Simulation summary

[GGA-PBEsol] L10 AuCu, Pt at the Au position, 1 in every 16 substituted: average DOS within approximately ±0.4 eV of the Fermi level = 0.278 states/eV per atom
[GGA-PBEsol] hexagonal CaPt3PdB [P6/mmm], Sr at the Ca position (18-fold site), dopant: Sr, 25%: average DOS within approximately ±0.4 eV of the Fermi level = 0.471 states/eV per atom